First-principles data

Within r2SCAN meta-GGA, Y₂FeB₆ (space group Pbam, no. 55) is found to have an interband ε2 at 0.5 eV of 10, an interband ε2 at 0.75 eV of 15, an interband ε2 at 1 eV of 17, an interband ε2 at 1.25 eV of 18, an interband ε2 at 1.5 eV of 19 and an interband ε2 at 2 eV of 17. Within r2SCAN meta-GGA, Sc₂FePdC (space group P4/mmm, no. 123) is found to have an interband ε2 at 0.5 eV of 37, an interband ε2 at 0.75 eV of 31, an interband ε2 at 1 eV of 30, an interband ε2 at 1.25 eV of 20, an interband ε2 at 1.5 eV of 15 and an interband ε2 at 2 eV of 14. Within r2SCAN meta-GGA, YNiGa3 (space group I-4m2) is found to have an interband ε2 at 0.5 eV of 39, an interband ε2 at 0.75 eV of 30, an interband ε2 at 1 eV of 24, an interband ε2 at 1.25 eV of 18, an interband ε2 at 1.5 eV of 18 and an interband ε2 at 2 eV of 15. Pd8AsTe2 (space group C2/m) was studied in r2SCAN meta-GGA, where its interband ε2 at 0.5 eV equals 56, its interband ε2 at 0.75 eV equals 40, its interband ε2 at 1 eV equals 31, its interband ε2 at 1.25 eV equals 26, its interband ε2 at 1.5 eV equals 24 and its interband ε2 at 2 eV equals 15.